Calculated properties

Calculations on CdSnS2 (P-4m2) with r²SCAN yield a density ρ of 4.156 g/cm3, an average nearest-neighbor distance of 2.625 Å, an a-axis length of 4.294 Å, a c-axis lattice parameter of 6.399 Å and an average nearest-neighbor distance at the 4-coordinate Sn site of 2.794 Å.

With PBEsol, we obtain for SrSnGe (P-6m2) a density ρ of 5.414 g/cm3, an average nearest-neighbor distance of 2.984 Å, an a-axis length of 4.709 Å, a c-axis lattice parameter of 4.455 Å and an average nearest-neighbor distance at the 3-coordinate Sn site of 2.719 Å.

With PBEsol, we obtain for HfBe (Cmmm) a density ρ of 10.54 g/cm3, an average nearest-neighbor distance of 2.677 Å, a mean separation ⟨d⟩ between beryllium and its 12 closest neighbors of 2.814 Å and a mean separation ⟨d⟩ between hafnium and its 12 closest neighbors of 2.814 Å.

Calculations on CaF2 (calcium fluoride) (Fm-3m) (+0.5% uniaxial strain along [001]) with PBEsol yield a density ρ of 3.236 g/cm3, an average nearest-neighbor distance of 2.352 Å, a shortest Ca nearest-neighbour distance of 2.352 Å, a distance from calcium to the furthest atom in its first coordination sphere of 2.352 Å and an average strain perpendicular to the loading direction of -0.112 %. In experiments on unstrained CaF2 (fluorite, Fm-3m), the density is 3190 kg/m³ (298 K).